phonons alone in r2SCAN, at 300 K predicts that GaYb (Pm-3m) has a mean free path of electrons at 300 K in r2SCAN of 7.6 nm.
phonons alone in r2SCAN, at 300 K predicts that Li2PPt (F-43m) has a mean free path of electrons at 300 K in r2SCAN of 2.5 nm.
phonons alone in r2SCAN, at 300 K gives HSnZr2 (I4/mcm) a mean free path of electrons at 300 K in r2SCAN of 5.5 nm.
phonons alone in r2SCAN, at 300 K predicts that C54 TiSi2 (Fddd) has a mean free path of electrons at 300 K in r2SCAN of 12.1 nm.
phonons alone in r2SCAN, at 300 K gives Ba2NiSi3 (P-62m) a mean free path of electrons at 300 K in r2SCAN of 5.1 nm.
phonons alone in r2SCAN, at 300 K gives Ni2PrSi2 (I4/mmm) a mean free path of electrons at 300 K in r2SCAN of 6.9 nm.
phonons alone in r2SCAN, at 300 K gives Ca3Cd3Pt2Rh (P-62m) a mean free path of electrons at 300 K in r2SCAN of 18.1 nm.
phonons alone in r2SCAN, at 300 K gives ThCr2Si2-type Co2Si2Sr (I4/mmm) a mean free path of electrons at 300 K in r2SCAN of 13.6 nm.
phonons alone in r2SCAN, at 300 K gives Ga2ZnZr (P4/mmm) a mean free path of electrons at 300 K in r2SCAN of 18.9 nm.
phonons alone in r2SCAN, at 300 K gives Ca2Pd3 (Immm) a mean free path of electrons at 300 K in r2SCAN of 22.3 nm.
phonons alone in r2SCAN, at 300 K gives P4Ru6Sc (P-6m2) a mean free path of electrons at 300 K in r2SCAN of 4.8 nm.
phonons alone in r2SCAN, at 300 K gives CaGa2 (P63/mmc) a mean free path of electrons at 300 K in r2SCAN of 31.9 nm.
phonons alone in r2SCAN, at 300 K gives As3SiZr2 (P-4m2) a mean free path of electrons at 300 K in r2SCAN of 7.5 nm.
phonons alone in r2SCAN, at 300 K gives Bi2Pt (Fm-3m) a mean free path of electrons at 300 K in r2SCAN of 13.3 nm.
phonons alone in r2SCAN, at 300 K predicts that ThIr2B2C (I4/mmm) has a mean free path of electrons at 300 K in r2SCAN of 12.9 nm.
phonons alone in r2SCAN, at 300 K predicts that LaCu4Ga (Cmmm) has a mean free path of electrons at 300 K in r2SCAN of 6.4 nm.
phonons alone in r2SCAN, at 300 K gives Al2BeCaSi (I4mm) a mean free path of electrons at 300 K in r2SCAN of 12.5 nm.
phonons alone in r2SCAN, at 300 K predicts that La2LiSn4 (Amm2) has a mean free path of electrons at 300 K in r2SCAN of 8.4 nm.
phonons alone in r2SCAN, at 300 K predicts that Ag2LaY (Fm-3m) has a mean free path of electrons at 300 K in r2SCAN of 4.8 nm.
phonons alone in r2SCAN, at 300 K gives BaIn2 (Imma) a mean free path of electrons at 300 K in r2SCAN of 15.3 nm.
phonons alone in r2SCAN, at 300 K gives IrLiMgZn (F-43m) a mean free path of electrons at 300 K in r2SCAN of 19.2 nm.
phonons alone in r2SCAN, at 300 K predicts that BiTeTh (P4/nmm) has a mean free path of electrons at 300 K in r2SCAN of 8.9 nm.
phonons alone in r2SCAN, at 300 K predicts that CeRu3C (Pm-3m) has a mean free path of electrons at 300 K in r2SCAN of 12.1 nm.
phonons alone in r2SCAN, at 300 K predicts that HfMo4Nb (P4/mmm) has a mean free path of electrons at 300 K in r2SCAN of 15.2 nm.
phonons alone in r2SCAN, at 300 K predicts that CRu3Zr (Pm-3m) has a mean free path of electrons at 300 K in r2SCAN of 19.7 nm.
phonons alone in r2SCAN, at 300 K gives AgAl3Y (I-4m2) a mean free path of electrons at 300 K in r2SCAN of 18.6 nm.
phonons alone in r2SCAN, at 300 K predicts that CSnTi2 MAX phase (P6_3/mmc) has a mean free path of electrons at 300 K in r2SCAN of 10.0 nm.
phonons alone in r2SCAN, at 300 K predicts that AlBe3CuPd (R3m) has a mean free path of electrons at 300 K in r2SCAN of 21.1 nm.
phonons alone in r2SCAN, at 300 K gives Na2Li2PdH4 (I4/mmm) a mean free path of electrons at 300 K in r2SCAN of 30.9 nm.
phonons alone in r2SCAN, at 300 K gives Li2OsSi (F-43m) a mean free path of electrons at 300 K in r2SCAN of 10.9 nm.
phonons alone in r2SCAN, at 300 K gives AlNSc3 (Pm-3m) a mean free path of electrons at 300 K in r2SCAN of 8.8 nm.
phonons alone in r2SCAN, at 300 K predicts that Al7CoLi3Ni3 (R3m) has a mean free path of electrons at 300 K in r2SCAN of 15.1 nm.